Computed values

crystal  space group  case  functional  remark  result
aluminum nitride  F-43m  Na interstitial at the (111) ISF, q = +1  r2SCAN (VASP)  not checked against measurements; uncertain by about 0.02 eV from the potential step across the fault  minimum segregation energy over sites in the planar fault, for the side of the polar fault on which the defect has the lower energy, negative if bound to the fault -1.035 eV
Zr in place of one Ni atom in the top plane of the Ni-terminated δ-Ni2Si(100) surface  -  axes b < a < c  RPBE on rescaled rev-vdW-DF2 geometries  the same calculation in rev-vdW-DF2 missed its lab check on pure metals  ΔE_seg (this site minus the equivalent site at 4.4 Å depth) -0.56 eV
silicon carbide  P6_3mc  interstitial He at the (5,3) triple Shockley stacking fault on the (0001) plane, polytype 4H, Zhdanov numbers along the outward normal of the Si face, net charge 0  HSE06 on r2SCAN geometries (VASP)  not checked against measurements  fault segregation energy, minimum-energy site near the middle of the fault, negative for attraction -0.003 eV
titanium  P6_3/mmc  ruthenium on a titanium site at an I2-type (0001) stacking fault  RPBE on r2SCAN geometries  not checked against measurements; a lower structure may be missing  E_seg at the site nearest the fault plane, negative for binding 0.064 eV; segregation energy at the lowest-energy site near the fault (negative = bound) -0.143 eV